Computed values

Compound; Space group; System; Theory; Remark; Result
gas-phase dissociative ionization e⁻ + CoCp(C2H4)2 → CoCp(C2H4)⁺ + C2H4 + 2 e⁻; -; -; r2SCAN-D4//ωB97X-D3(BJ); "not checked against measurements; the double hybrid and the other functionals disagree"; thermochemical threshold energy at 0 K 7.98 eV
gas-phase dissociative ionization e⁻ + Sn(nBu)Cl3 → SnCl3⁺ + nBu + 2 e⁻; -; -; r2SCAN-D4//ωB97X-D3(BJ); not checked against measurements; thermochemical threshold energy at 0 K 11.31 eV
4H-silicon carbide; P6₃mc, no. 186; magnesium-on-silicon substitution next to a carbon vacancy defect, hexagonal C site plus cubic (k) Si site, M(q = 0) = 0 μ_B, M(q = -1) = 1 μ_B; r²SCAN; such energies were too low in their lab check; "vertical emission energy if radiative (electron capture at charge 0) 0.37 eV; vertical photoionization energy (electron release from charge -1) 1.21 eV; vertical emission energy if radiative (hole capture at charge -1) 1.39 eV; vertical photoionization energy (hole release from charge 0) 2.24 eV"
a single Cu adatom on monolayer MoS2; -; unreacted with the surface; r2SCAN+rVV10; this method missed its lab check; binding energy against the free atom (positive if bound) 1.78 eV